{"formula": "Hf", "sg": "P6_3/mmc, #194", "case": "boron interstitial (B_i), most favorable position, B 6-fold coordinated by Hf", "xc": "r2SCAN meta-GGA", "shortest B-Hf distance [Å]": 2.30, "distance of B from the nearest ideal Hf site [Å]": 2.23}